DFT results

At the PBE level, monoclinic Nb4S7Se [Cm, No. 8] (remark: doubtful: it includes the strain energy of another functional's geometry) shows a ΔHf of -1.00 eV/atom.
At the PBE level, trigonal GaSc2BBi4 [P3m1, No. 156] shows a ΔHf of 0.23 eV/atom.
According to PBEsol, hexagonal WReSe4 [P-6m2, No. 187] (remark: doubtful: it includes the strain energy of another functional's geometry) has a ΔHf of -0.35 eV/atom.
At the LDA level, In4TeSe2S [P3m1] (remark: doubtful: it includes the strain energy of another functional's geometry) shows a ΔHf of -0.46 eV/atom.
According to PET-OMat-S+D3(BJ) (machine-learned potential), a free-standing 2D crystal of Ga2SeS has a ΔHf of -0.57 eV/atom.
At the PBE level, SrCo2O3 [Cmmm] (spins ferromagnetic) shows a ΔHf of -1.40 eV/atom.
At the PET-MAD-S 1.6 (machine-learned potential) level, tetragonal ZrNbN2 [I4_1/amd, No. 141] shows a ΔHf of -1.53 eV/atom.
At the SevenNet-0 (machine-learned potential) level, tetragonal Mg2CdZnO4 [P4/mmm, No. 123] shows a ΔHf of -1.86 eV/atom.
At the rev-vdW-DF2 level, hexagonal WMoBi2I2 [P-6m2, No. 187] shows a ΔHf of 0.45 eV/atom.
At the PBEsol level, In6AlSb2As5 [Cm] shows a ΔHf of -0.17 eV/atom.
At the MACE-MPA-0 (machine-learned potential) level, InAlPSb [R3m] shows a ΔHf of -0.24 eV/atom.
At the PBEsol level, cubic LiInFe4O8 [F-43m, No. 216] (remark: not the ground state) shows a ΔHf of -1.33 eV/atom.
According to PBE, orthorhombic TaIr3O8 [Cmmm, No. 65] has a ΔHf of -1.31 eV/atom.
According to RPBE, Li3PSeS3 [Amm2] (remark: doubtful: it includes the strain energy of another functional's geometry) has a ΔHf of -0.84 eV/atom.
At the PBE level, ScInN2 [R-3m] shows a ΔHf of -0.96 eV/atom.
According to revPBE, trigonal Pb2MgS2Se [P3m1, No. 156] has a ΔHf of -0.73 eV/atom.